Calculated properties

| compound | space group | measured | functional | calculated Eg [eV] |
|---|---|---|---|---|
| barium gadolinium hydride (Ba₂Gd₅H₁₂) | I4/mmm | - | r2SCAN | 0.00 |
| intermetallic BaRh₂Pb | R-3m | - | r2SCAN | 0.00 |
| 1T-tin diselenide | P-3m1 | band gap 1.02 eV | HSE06 | 1.30 |
| TlAl(SO4)2 | R-3m | - | HSE06 | 5.69 |
| ThOsO₄F₄ | F-43m | - | r2SCAN+rVV10 | 2.52 |
| zinc molybdenum selenide (ZnMo₃Se₄) | P1 | - | HSE06 | 1.38 |
| Li2GeN2 | P-3m1 | - | HSE06 | 3.99 |
| rubidium tungstate | C2/m | - | PBE | 4.50 |
| intermetallic Ta₂MoOs | Fm-3m | - | PBEsol | 0.00 |
| Th₂N₂S | P-3m1 | - | HSE06 | 2.42 |
| zinc platinum oxide (Zn₂Pt₃O₈) | R-3m | - | PBE | 0.46 |
| lithium beryllium silicate | C222₁ | - | HSE06 | 7.69 |
| molybdenum technetium nitride (MoTc₄N₃) | P-6m2 | - | PBEsol | 0.00 |
| lutetium gallium oxide (Lu₅Ga₃O₁₂) | P-1 | - | HSE06 | 5.57 |
| strontium indium arsenide (SrIn₂As₂) | P6₃/mmc | - | PBE | 0.00 |
| sodium cadmium selenide (Na₂CdSe₂) | P2/m | - | DD-r2SCANH with spin-orbit coupling | 2.55 |